formula; space group; system; method; remark; E_surf [J/m^2]
NaNbTe2(0001) surface; P63/mmc, #194; -; DFT-r2SCAN; -; 0.53
W8MnAl(511) surface; Cmmm, #65; -; DFT-r2SCAN; -; 3.13
Ta2NbRe2(105) surface; I4/mmm, #139; -; DFT-r2SCAN; -; 3.11
In3W4Se11(0001) surface; P321, #150; -; r2SCAN+rVV10; -; 0.19
NaLa4Rh6Ga6(110) surface; Im-3m, #229; -; DFT-r2SCAN; -; 1.19
Ir3Sn7(111) surface; Im-3m, #229; -; DFT (LDA); -; 0.96
SnSi2O6(110) surface; C2/c, #15; -; DFT-r2SCAN; -; 1.08
kesterite Cu2BeSnS4(123) surface; -; -; DFT-r2SCAN; may be polar; 0.58
AcNbO4(001) surface; P2/c, #13; -; r2SCAN+rVV10; -; 0.95
VMo7; P4/mmm; (100) surface; DFT-r2SCAN; -; 3.04
Ba2PtAu2(111) surface; Cmce, #64; -; DFT-r2SCAN; -; 0.44
BaLa3GeN2(130) surface; Cmcm, #63; -; DFT-r2SCAN; -; 0.54
Tl4SeCl2(213) surface; I-42d, #122; -; r2SCAN+rVV10; -; 0.29
Ba4CaMgH12(0001) surface; P-3m1, #164; -; DFT-r2SCAN; -; 0.43
wurtzite InSb(10-13) surface; -; -; r2SCAN+rVV10; -; 0.58
Na2O(011) surface; Pnma, #62; -; DFT-r2SCAN; -; 0.54
Zr3Au4Sn4; P-43m; (110) surface; DFT-r2SCAN; -; 1.37
ScNi3Cu2(0001) surface; P63mc, #186; without spin polarization; DFT-r2SCAN; -; 1.88
Zr6GeSi(121) surface; P-4, #81; -; DFT-r2SCAN; -; 1.94
LaDyO2Cl2; P4/nmm; (001) surface; r2SCAN+rVV10; -; 0.38
Ir2Te3Se3(001) surface; Fdd2, #43; -; r2SCAN+rVV10; may be polar; 0.77
W3ReGa2C(111) surface; Fd-3m, #227; -; DFT-PBEsol; -; 1.86
YIn30MoSe40S8(011) surface; P1, #1; -; r2SCAN+rVV10; -; 0.40
LiSr4SbS3(21-30) surface; P63/mmc, #194; -; r2SCAN+rVV10; -; 0.83
Ba2CaB2N4(11-23) surface; R-3m, #166; -; r2SCAN+rVV10; may be polar; 1.20
LiMnS2(110) surface; C2/m, #12; -; DFT-r2SCAN; -; 0.32
CuReO4(011) surface; Pnma, #62; -; r2SCAN+U+rVV10; -; 0.39
Ga3Al4SbAs4P2(110) surface; Imm2, #44; -; DFT-r2SCAN; -; 0.92
LiMg2Ni(111) surface; Fm-3m, #225; without spin polarization; DFT-r2SCAN; -; 0.99
ScInSe2(0001) surface; P63/mmc, #194; -; DFT-r2SCAN; -; 0.09
AgBiF4; P4/mmm; (112) surface; DFT-r2SCAN; -; 0.39
Sr2ZnO3(110) surface; Immm, #71; -; DFT-r2SCAN; -; 0.77